According to HSE06@PBE, Si5Ge7 (space group Cm) (at 1 GPa) has a calculated min. direct gap of 0.781 eV.
At the SevenNet-l3i5 (machine-learned potential) level, Mn6AuGaC2 (space group P4/mmm) shows a B0 of 172 GPa.
According to PET-OMAD-S (machine-learned potential), Mg14LiSbO16 (space group No. 123) ((110) plane strained biaxially by -0.75%) has an elastic strain energy of 1.149 meV per atom and a half-trace of the in-plane stress tensor (compression negative) of -2.527 GPa.
According to r2SCAN meta-GGA, CsCl-type RbBr ([110] axis strained by +2.25%, remaining dimensions unchanged) has a min. optical phonon freq. at Γ (imag. as negative) of 68.93 cm⁻¹.
According to r2SCAN meta-GGA, LuYSi2O7 (space group No. 5) (+0.8% [001] uniaxial strain) has a harmonic average of the effective mass of holes over crystal directions of 2.655 m_0, an elastic strain energy of 0.273 meV per atom and a uniaxial stress (tension positive) of 1.045 GPa.
According to rVV10, a nanosheet of CoCl2 has an IP of 6.62 eV.
According to DFT (PBEsol), cubic perovskite CaCsCl3 (space group No. 221) ((110) plane strained biaxially by +3%) has an elastic strain energy of 7.564 meV per atom and a half-trace of the in-plane stress tensor (compression negative) of 1.305 GPa.
According to DFT (PBEsol), face-centered cubic Ni has a lattice parameter a of 3.463 Å, a density of 9.388 g cm⁻³ and a ⟨dNN⟩ of 2.449 Å. Measurements on it find a = 3.51 Å (ground state) and a density of 8.908 g/cm³ (298 K).
At the r2SCAN meta-GGA level, GaCe2Sb4As (space group No. 107) ((001) plane strained biaxially by -1.2%) shows an εzz (z normal to the (001) plane) of 1.637 %.
According to vdW-DF-C09, InGe (space group No. 216) (at 4 GPa) has a mean atomic volume of 27.2 Å^3/atom.
At the Tersoff (force field) level, GeSi9 (space group No. 160) (+1.6% [0001] uniaxial strain) shows a mean atomic volume of 20.5 Å^3/atom.
According to r2SCAN meta-GGA, Zr2SrBaO6 (space group No. 123) (at 4.5 GPa) has a lattice parameter a of 5.860 Å, a cell length c of 4.141 Å, a density of 5.879 g cm⁻³ and a ⟨dNN⟩ of 2.241 Å.